{"formula": "a-SiO2 (4.1 OH/nm²)", "case": "MoO2Cl2 adsorbed on a full inhibitor layer of HCOOH (bound by HCOOH + OH* → CHO2* + H2O; 4.1 per nm²), less one molecule per cell,, simulation cell cross-section 1.45 nm²", "xc": "transition-state theory on ωB97M-V//r2SCAN+rVV10", "remark": "not checked against measurements; one patch of a glass that a learned potential made; the slab has a lower form; with estimated vibrations", "kB T² d ln k_des/dT for molecular desorption at 400 °C [eV]": 1.05, "log10 k_des (k_des in s⁻¹) for desorption of the intact molecule at 250 °C": 7.8, "log10 k_des (k_des in s⁻¹) for desorption of the intact molecule at 400 °C": 10.1, "log10 k_des (k_des in s⁻¹) for desorption of the intact molecule at 550 °C": 11.5}
{"formula": "β-Si3N4(0001) surface terminated with 6.0 OH nm⁻² and 6.0 NH nm⁻²", "case": "pyridine adsorbed, simulation cell cross-section 1.50 nm²", "xc": "transition-state theory on optB88-vdW//r2SCAN+rVV10", "remark": "not checked against measurements; the slab has a lower form", "kB T² d ln k_des/dT for molecular desorption at 250 °C [eV]": 0.79, "log10 k_des (k_des in s⁻¹) for desorption of the intact molecule at 150 °C": 6.9, "log10 k_des (k_des in s⁻¹) for desorption of the intact molecule at 250 °C": 8.8, "log10 k_des (k_des in s⁻¹) for desorption of the intact molecule at 350 °C": 10.0, "log10 k_des (k_des in s⁻¹) for desorption of the intact molecule at 450 °C": 10.8}
{"formula": "a-Al2O3 (7.2 OH/nm²)", "case": "trimethylindium adsorbed, simulation cell cross-section 1.11 nm²", "xc": "transition-state theory on r2SCAN+rVV10", "remark": "not checked against measurements; includes a surface proton's move; one patch of a glass that a learned potential made; the slab has a lower form", "kB T² d ln k_des/dT for molecular desorption at 250 °C [eV]": 1.20, "log10 of the frequency factor for molecular desorption in s⁻¹ at 250 °C": 18.0, "log10 k_des (k_des in s⁻¹) for desorption of the intact molecule at 150 °C": 3.6, "log10 k_des (k_des in s⁻¹) for desorption of the intact molecule at 250 °C": 6.4, "log10 k_des (k_des in s⁻¹) for desorption of the intact molecule at 350 °C": 8.3, "log10 k_des (k_des in s⁻¹) for desorption of the intact molecule at 450 °C": 9.6}
{"formula": "W(110) (clean surface)", "case": "trimethoxy(phenyl)silane adsorbed, simulation cell cross-section 1.13 nm²", "xc": "transition-state theory on r2SCAN+rVV10", "remark": "crowded by its periodic images", "kB T² d ln k_des/dT for molecular desorption at 250 °C [eV]": 4.75, "log10 of the frequency factor for molecular desorption in s⁻¹ at 250 °C": 21.9, "log10 k_des (k_des in s⁻¹) for desorption of the intact molecule at 150 °C": -34.7, "log10 k_des (k_des in s⁻¹) for desorption of the intact molecule at 250 °C": -23.9, "log10 k_des (k_des in s⁻¹) for desorption of the intact molecule at 350 °C": -16.6, "log10 k_des (k_des in s⁻¹) for desorption of the intact molecule at 450 °C": -11.3}
{"formula": "bare Mo(110)", "case": "MoO2Cl2 adsorbed on a full inhibitor layer of pyrrole (bound by pyrrole → C4H4N* + ½ H2; 4.6 per nm²), 1.54 nm² cell", "xc": "transition-state theory on optB88-vdW//r2SCAN+rVV10", "remark": "not checked against measurements; the adsorbed precursor is ionized, so this holds only at about one per cell; with estimated vibrations", "kB T² d ln k_des/dT for molecular desorption at 400 °C [eV]": 0.73, "log10 k_des (k_des in s⁻¹) for desorption of the intact molecule at 250 °C": 9.4, "log10 k_des (k_des in s⁻¹) for desorption of the intact molecule at 400 °C": 11.0, "log10 k_des (k_des in s⁻¹) for desorption of the intact molecule at 550 °C": 12.0}
{"formula": "a-HfO2 (6.7 OH/nm²)", "case": "(cyclopentadienyl)tris(dimethylamido)hafnium adsorbed on a full inhibitor layer of ethanethiol (bound by EtSH + OH* → C2H5S* + H2O; 3.3 per nm²), less one molecule per cell,, simulation cell cross-section 1.19 nm²", "xc": "transition-state theory on HSE06-D3(BJ)//r2SCAN+rVV10", "remark": "not checked against measurements; one patch of a glass that a learned potential made; with estimated vibrations", "kB T² d ln k_des/dT for molecular desorption at 250 °C [eV]": 1.35, "log10 k_des (k_des in s⁻¹) for desorption of the intact molecule at 150 °C": 3.0, "log10 k_des (k_des in s⁻¹) for desorption of the intact molecule at 250 °C": 6.1, "log10 k_des (k_des in s⁻¹) for desorption of the intact molecule at 350 °C": 8.2}
{"formula": "Ru(0001) (clean surface)", "case": "RuO4 adsorbed on a full inhibitor layer of butylphosphonic acid (bound by BuPO3H2 → PC4H10O3* + ½ H2; 5.7 per nm²), simulation cell cross-section 1.57 nm²", "xc": "transition-state theory on optB88-vdW//r2SCAN+rVV10", "remark": "not checked against measurements; each molecule is taken to wait as the bound ion; the adsorbed precursor is ionized, so this holds only at about one per cell; the reference layer relaxed to a lower form; with estimated vibrations", "kB T² d ln k_des/dT for molecular desorption at 250 °C [eV]": 1.06, "log10 k_des (k_des in s⁻¹) for desorption of the intact molecule at 150 °C": 2.7, "log10 k_des (k_des in s⁻¹) for desorption of the intact molecule at 250 °C": 5.2, "log10 k_des (k_des in s⁻¹) for desorption of the intact molecule at 350 °C": 6.8}